{"compound": "AuCs₃Se₂", "space_group": "R-3c, #167", "system": "treated as non-magnetic", "method": "GGA-PBE", "enthalpy of formation [eV/atom]": -1.00}
{"compound": "EuPSO7", "space_group": "P1", "method": "r²SCAN", "remark": "the magnetic order is undecided", "total magnetic moment per atom [Bohr magnetons per atom]": 0.60}